First-principles data

formula, symmetry, functional, density [g/cm³], mean distance to the nearest neighbour [Å], lattice constant a [Å], lattice constant c [Å], mean distance from the Sb site to its 3 nearest neighbours [Å]
GaB5N5Sb, P3m1, r2SCAN+rVV10, 4.342, 1.731, 2.657, 19.74, 2.589